| crystal | method | remark | 0 K thermochemical threshold energy [eV] |
|---|---|---|---|
| gas-phase dissociative electron attachment e⁻ + SnCl2(OMe) → SnCl2 + OCH3⁻ | B2GP-PLYP-D3(BJ)//ωB97X-D3(BJ) | not checked against measurements | -0.22 |